MoN (P63/mmc), Lu substituting for Mo (site 1 of 2), 1 in 16 by LDA (VWN) => density of states N(E) averaged over approximately E_F ± 0.4 eV 0.416 states/eV per atom
CaInGe (P63/mmc, no. 194), Ta dopant on a Ca site (next to 6 Ge), dopant: Ta, 6.25% by rev-vdW-DF2 => density of states N(E) averaged over approximately E_F ± 0.4 eV 0.325 states/eV per atom
BaMg2Si2 (I4/mmm), Li substituting for Mg, 1 in 10 by OFR2 => density of states N(E) averaged over approximately E_F ± 0.4 eV 0.248 states/eV per atom
hexagonal pentatitanium trisilicide, Pt dopant on a Si site, site fraction 1/12 by TM => density of states N(E) averaged over approximately E_F ± 0.4 eV 0.769 states/eV per atom
La6GeSe5 (C2/m, no. 12) by PBEsol => density of states N(E) averaged over approximately E_F ± 0.4 eV 0.508 states/eV per atom, Hill shear modulus 37.93 GPa, polycrystalline Young's modulus (Hill) 97.05 GPa, Poisson's ratio (Hill) 0.279, longitudinal sound speed in the polycrystalline material 4.368 km/s, transverse sound velocity v_t of the polycrystalline aggregate 2.418 km/s
Mn10FeOs (P1) by OFR2 => density of states N(E) averaged over approximately E_F ± 0.4 eV 1.304 states/eV per atom
Y2O (Fddd, no. 70) by r2SCAN+rVV10 => density of states N(E) averaged over approximately E_F ± 0.4 eV 0.592 states/eV per atom
Rh7Ga (Fm-3m) by TM => density of states N(E) averaged over approximately E_F ± 0.4 eV 1.042 states/eV per atom
V3AsN (Cmcm, no. 63) by HSE06 => density of states N(E) averaged over approximately E_F ± 0.4 eV 0.516 states/eV per atom
Ti4SiC2Sb (P-6m2) by LDA => density of states N(E) averaged over approximately E_F ± 0.4 eV 0.539 states/eV per atom
Ti2V3Fe (R-3m), neutral Ti-on-V antisite, 24-atom cell by HISS => density of states N(E) averaged over approximately E_F ± 0.4 eV 0.712 states/eV per atom
FeCo5 (P-62m) by PBEsol => density of states N(E) averaged over approximately E_F ± 0.4 eV 1.290 states/eV per atom, spin polarisation of the electronic states near the Fermi level -28.10 %, largest single-site spin moment (m_max) 2.393 Bohr magnetons
Sc9Hf6As2N10 (Cm, no. 8), close dopant pair by r2SCAN => density of states N(E) averaged over approximately E_F ± 0.4 eV 0.323 states/eV per atom
AuAg2 (I4/mmm, no. 139), Pd dopant on an Ag site, site fraction 1/18 by r2SCAN (remark: doubtful) => density of states N(E) averaged over approximately E_F ± 0.4 eV 0.241 states/eV per atom
W3Mo3Al2 (R32) by HSE06 => density of states N(E) averaged over approximately E_F ± 0.4 eV 0.327 states/eV per atom
Ti6RuAlC4 (P-6m2, no. 187) by SOGGA11 => density of states N(E) averaged over approximately E_F ± 0.4 eV 0.399 states/eV per atom